Computed values

benitoite-type BaSi4O9, Cu substituting for Si (CuSi) (6-fold site), 1 in 8 by r2SCAN → net magnetic moment of the simulation cell (spin only) 1 μ_B, maximum local spin moment 0.805 μ_B
Ti3Nb2Ru5 (P4/mmm), (110) surface, 6.5 Å film by PET-OMat-S (machine-learned potential) → surface energy σ 2.3 J/m2
SrMg5Te2Se4 (C2) by r2SCAN → electron effective mass m* 0.36 mₑ
Hf3RhCo2 (P4/mmm), Fe substituting for Co (FeCo), 1 in 8 by MVS → electronic DOS in a window of about ±0.4 eV centered on the Fermi energy 0.594 states/eV per atom, electron spin polarization in an energy window around EF 31.96 %
V2Se3 (C2/m) by PBEsol+DMFT → largest lasting magnetic moment of any d shell in the paramagnetic regime 0.277 μ_B, max. d-shell μ_inst 1.875 μ_B, quasiparticle mass renormalization 1.387
FeNiGa2 (P4/mmm), Ru substituting for Fe (RuFe), 1 in 8 by PBEsol (remark: doubtful) → electronic DOS in a window of about ±0.4 eV centered on the Fermi energy 0.455 states/eV per atom, electron spin polarization in an energy window around EF -2.38 %, net magnetic moment of the simulation cell (spin only) 0.433 μ_B, maximum local spin moment 1.314 μ_B
BaMnAs2O8 (C2/m), neutral interstitial H (H_{i}), 36-atom cell, from the pure elements by r2SCAN (remark: not the ground state) → E_f -0.4 eV
AgIn2AsSe2 (I-4m2), (100) surface, 4.3 Å film by WC → ionisation energy 4.6 eV
Hf2InB2 (Cmmm) by MS0 → theoretical band gap 0.0 eV
Sc2Ga3AlN6 (Cmmm), (010) surface, 6.4 Å film by PBEsol → work function φ 3.7 eV
TiWO3 (C2/m) by r2SCAN+D3(BJ) → formation energy -2.4 eV atom⁻¹
TiMo2Ga2 (P4/mbm), (100) surface, 6.7 Å film by LDA → electronic DOS in a window of about ±0.2 eV centered on the Fermi energy 0.898 states/eV per atom
CsRb4F5 (C2/m) by MACE-MPA-0 (machine-learned potential) → atomic volume 24 Å³ per atom
AuAsS (Pca2_1) by HSE06+D3 → cell parameter a 8.043 Å, lattice constant b 5.800 Å, unit cell dimension c 5.638 Å, ρ 7.676 g/cm³, mean nearest-neighbor separation 2.306 Å, mean nearest-neighbour (NN) distance of sulfur for a coordination number of 3 2.364 Å
Ca2LaAl9 (R-3m), Ba substituting for La, 1 in 4 by PBEsol → electronic DOS in a window of about ±0.4 eV centered on the Fermi energy 0.453 states/eV per atom
Ag3NO3Se (R3c), Ge substituting for O (GeO), 1 in 12 by PBEsol → theoretical largest gap near EF 0.531 eV, theoretical HOMO-LUMO gap 0.531 eV
TiSi4TaC6 (P3m1), neutral Ti vacancy (VTi), 48-atom cell by PBEsol → electronic DOS in a window of about ±0.4 eV centered on the Fermi energy 0.226 states/eV per atom
TiTaW2 (F-43m), (110) surface, 6.7 Å film by HSE06 → work function φ 4.8 eV
chalcopyrite-type CuPN2 by r2SCAN0 → theoretical largest gap near EF 4.413 eV, theoretical HOMO-LUMO gap 4.413 eV
α-B (R-3m), substitutional Ni atom (NiB) (7-fold site), 1 in 48 by r2SCAN → cell parameter a 4.956 Å, unit cell dimension c 12.51 Å, ⟨dNN⟩ (dopant site, 7-fold coordination) 2.015 Å, relative variation of the volume per atom 1.471 %
Nb5Au (Cmmm), (100) surface, 9.2 Å film by r2SCAN → electronic DOS in a window of about ±0.2 eV centered on the Fermi energy 1.113 states/eV per atom
Pd14BiPbAs4 (Cmmm) by r2SCAN (remark: doubtful: the cells may differ in a second way, such as a distortion that only some of them made, so their differences needn't come from the stated change) → enthalpy of mixing ΔH_mix from the I4/mmm end members Pd7BiAs2 and Pd7PbAs2 1.025 meV/atom
SrAu2Cu (R-3m), (10-10) surface, 7.7 Å film by SevenNet-l3i5 (machine-learned potential) → surface energy σ 0.8 J/m2
Mg6Pt2Ag (P-3m1), (10-10) surface, 15.9 Å film by HSE06 → work function φ 3.4 eV
Ba4N2HBr (R-3m) by r2SCAN → theoretical smallest direct gap 1.420 eV
MgSc3Zn, (010) film, about 10 Å thick ({001} on the underlying tetragonal axes) by HSE06 → electronic DOS in a window of about ±0.2 eV centered on the Fermi energy 0.805 states/eV per atom
MgTiPd14 (P4/mmm), neutral Pd vacancy (VPd) (site 1 of 5), 32-atom cell by LAK → electronic DOS in a window of about ±0.4 eV centered on the Fermi energy 0.962 states/eV per atom
Mn4CuAl5 (P4/mmm), neutral Al-on-Mn antisite (site 2 of 2), 40-atom cell by PBEsol → electronic DOS in a window of about ±0.4 eV centered on the Fermi energy 0.552 states/eV per atom, electron spin polarization in an energy window around EF -32.62 %, net magnetic moment of the simulation cell (spin only) 31.47 μ_B, maximum local spin moment 2.227 μ_B
Ge6S3SeTe2 (P1), neutral Ge on the S site (GeS) (5-fold site), 24-atom cell, from the pure elements by WC (remark: doubtful: it includes the strain energy of another functional's geometry) → E_f 1.6 eV
AuCu5 (P-62m), neutral Cu vacancy (VCu) (next to 3 Au and 9 Cu), 36-atom cell by optB88-vdW → electronic DOS in a window of about ±0.4 eV centered on the Fermi energy 0.298 states/eV per atom
Ir5CoAl4 (P4/mmm), (110) surface, 4.2 Å film by r2SCAN → electronic DOS in a window of about ±0.2 eV centered on the Fermi energy 0.642 states/eV per atom, electron spin polarization in an energy window around EF -15.40 %, maximum local spin moment 2.240 μ_B
Rb3RhCl2F4 (C2/m) by MN15 → theoretical band gap 6.1 eV